Formula; Space group; Theory; Remark; ΔH_mix relative to SrAu3Ga (P4/nmm) and SrPd3Ga (P4/nmm) [meV/atom]
Sr2PdAu5Ga2; P4mm, tetragonal; LDA; doubtful: it includes the strain energy of another functional's geometry; 2.960
Sr2Pd3Au3Ga2; C2/m, monoclinic; MACE-MPA-0 (machine-learned potential); doubtful: the cell and its end members may not have kept one structure; -11.04